- orthorhombic zinc monoantimonide in Pbca, no. 61, (0 0 1) face, 4.0 Å film: DFT (r2SCAN) surface formation energy 0.4 J m-2
- ZrNiGe<sub>2</sub> in Pmn2<sub>1</sub>, no. 31, (1 0 0) face, 5.9 Å film: vdW-DF-cx (remark: doubtful: it includes the strain energy of another functional's geometry) surface formation energy 1.6 J m-2